Calculated properties

Compound, System, Method, Remark, Relative phase energy with the monoclinic film taken as zero [meV per formula unit]
"P42/nmc-phase ZrO₂ whose cation sites are 12.5% Ga and whose O sites are 3.12% vacant, the vacancies compensating the dopant", "clamped to the polar phase's (001) plane at -2% biaxial strain, in its own lowest orientation, one quasi-random Zr28Ga4O62 cell", r²SCAN+rVV10, "this method missed its lab check; the tetragonal cell is distorted, and is tetragonal only on average", -10.7
antipolar orthorhombic (Pbca) ZrO2 with Al on 12.5% of the cation sites and compensating vacancies on 3.12% of the O sites, "clamped to the polar phase's (001) plane at 0% biaxial strain, in its own lowest orientation, one quasi-random Zr28Al4O62 cell", r²SCAN+rVV10, not checked against measurements, 56.1
polar orthorhombic (Pca21) HfO2 with Al on 6.25% of the cation sites and Ta on 6.25% of the cation sites, "clamped to the polar phase's (001) plane at +2% biaxial strain, in its own lowest orientation, one quasi-random Hf28Al2Ta2O64 cell", DFT (LDA), not checked against measurements, 67.9
antipolar o-ZrO₂ (Pbca) with 12.5% La cation substitution compensated by 3.12% vacancies on the O sublattice, "clamped to the polar phase's (111) plane at +2% biaxial strain, in its own lowest orientation, one quasi-random Zr28La4O62 cell", DFT (LDA), not checked against measurements, -33.2
"P42/nmc-phase HfO₂ whose cation sites are 12.5% La and whose O sites are 3.12% vacant, the vacancies compensating the dopant", "clamped to the polar phase's (111) plane at +2% biaxial strain, in its own lowest orientation, one quasi-random Hf28La4O62 cell", DFT (PBEsol), "the same calculation in r2SCAN+rVV10 missed its lab check; the tetragonal cell is distorted, and is tetragonal only on average", -46.6